HSE gives orthorhombic perovskite CsPbCl3 a theoretical energy band gap of 3.13 eV.

r2SCAN shifted to the HSE06 gap gives RaYbSi4N7 (P63mc) a long-wavelength refractive index of 2.04, a high-frequency dielectric constant of 4.17, an optical constant n at 589 nm of 2.08, a zero-frequency electronic birefringence Δn(0) of 0.019, a birefringence at 589 nm of 0.024 and a V_d of 37.